At the r2SCAN+U level, a configurationally random alloy of LaV0.875Y0.125O3 (#14) shows a mean nearest-neighbor V–O bond distance of 2.03 Å and a mean nearest-neighbor Y–O bond distance of 2.19 Å.

According to r2SCAN with HSE06 band edges, Al on Ge's site in Pb3GeO5 (P21) (remark: further charges may be stable) has an unpaired electron number in the q = 0 state of 1 and an unpaired electron number in the q = -1 state of 0.00.